DFT results

BiCInY₄ (Cmcm) | r2SCAN | occupied C 2p band centre relative to EF: -2.52 eV | bismuth 6s occupation number per atom: 1.6 | occupied Bi 6s band centre relative to EF: -11.44 eV | bismuth 6p occupation number per atom: 3.8 | occupied Bi 6p band centre relative to EF: -2.99 eV
FeCoRh6 (P4/mmm) | r2SCAN | zz component of the Fe electric-field-gradient tensor in its principal axis system: -0.61 ×10²¹ V/m² | asymmetry parameter of the electric field gradient at Fe: 0.00 | zz component of the Co electric-field-gradient tensor in its principal axis system: 0.99 ×10²¹ V/m² | asymmetry parameter of the electric field gradient at Co: 0.00 | magnitude of the Co quadrupole coupling constant: 10.0 MHz | highest Co NQR frequency: 2.15 MHz